First-principles data

BLYP gives Sn3Mg2S3Se2 (R-3m, rhombohedral) a calculated lowest direct band-gap energy E_dir of 0.630 eV.